Computed values

r2SCAN+rVV10 run on 4H phase of GdAlO3, space group P31c, zero stress (remark: not checked against measurements; the 4H hexagonal cell's phonons weren't tested) finished: mean bond length of Gd = 2.368 Å, effective coordination number of Gd = 6.3, mean bond length of Al = 1.887 Å, effective coordination number of Al = 5.9